- LaAuSTe in #166: rev-vdW-DF2 average volume per atom 28.4 Å3/atom
- SbS2H in R3m: rVV10 average volume per atom 17.1 Å3/atom
- CH4N2Te in #129: HSE06+D3(BJ) average volume per atom 13.2 Å3/atom
- rutile TiO2 in P42/mnm: DFT (PBEsol) (remark: doubtful) lowest zone-center optical phonon frequency (negative if imaginary) 83.69 1/cm
- tantalum molybdenum carbide (Ta3MoC4) in #139: DFT (PBEsol) K0 347 GPa
- AgGaOS in #14: DFT (PBEsol) formation energy per atom -0.92 eV/atom
- intermetallic WFePt6 in #123: DFT-LDA net magnetic moment μ 0.00 μB per atom
- CdZnSeTe in #129: PET-MAD-S 1.6 (machine-learned potential) average volume per atom 23.3 Å3/atom
- C2H3As in #36: vdW-DF2 effective mass of electrons 1.49 m_0
- intermetallic TaCu6Al5 in #65, +2.4% (001) biaxial strain: DFT (r2SCAN) density of states N(E) averaged over approximately EF ± 0.4 eV 0.378 states/eV per atom, E(ε) − E(0) 3.055 meV/atom, mean in-plane normal stress in the tension-positive convention 1.213 GPa
- intermetallic Y3Ni2Ag3 in #189, -1% (0001) biaxial strain: DFT (PBEsol) (remark: doubtful: the average over energy may be far from the value at the Fermi level itself, and can even change the other way) density of states N(E) averaged over approximately EF ± 0.2 eV 0.700 states/eV per atom
- magnesium cadmium tin oxide (MgCdSn4O6) in #6, +1% (001) biaxial strain: r2SCAN+D3(BJ) longest Mg–X distance (X = first-shell neighbor) 2.044 angstrom, strain perpendicular to the (001) plane -1.124 %
- PbCd6S7 in R3m: GAM (remark: doubtful: it includes the strain energy of another functional's geometry) formation energy per atom -0.50 eV/atom
- In2S2Te in #160: optB88-vdW density of states N(E) averaged over approximately EF ± 0.2 eV 0.287 states/eV per atom
- Ba4Cu2Au in P-1, P-1 order: hybrid DFT (HSE06) theoretical E_gap 0.00 eV
- intermetallic Ru3Pd3Al5Sn in #35, +0.5% (001) biaxial strain: TASK density of states N(E) averaged over approximately EF ± 0.4 eV 0.205 states/eV per atom
- Zn8Se5STe2 in #22: hybrid DFT (HSE06) theoretical E_gap 0.00 eV
- LaCr2Si2 in I4/mmm, +0.8% uniaxial strain along [110]: DFT (r2SCAN) net magnetic moment μ 0.00 μB per atom
- barium strontium oxide (BaSrO2) in #187, -1% [11-20] uniaxial strain: WC theoretical E_gap 2.65 eV
- Pb2SiC in R3m, at 0.5 GPa: HISS theoretical E_gap 0.00 eV
- yttrium indium arsenide (YIn2As3) in #139: DFT (PBEsol) formation energy per atom -0.49 eV/atom
- cadmium tin chloride (CdSnCl6) in #149: hybrid DFT (HSE06) theoretical E_gap 2.83 eV
- intermetallic CoPt2Ni9 in #123, -0.8% [100] uniaxial strain: DFT (r2SCAN) average volume per atom 11.5 Å3/atom
- scandium telluride (ScTe4) in #124: hybrid DFT (HSE06) (remark: doubtful: it includes the strain energy of another functional's geometry) formation energy per atom -0.66 eV/atom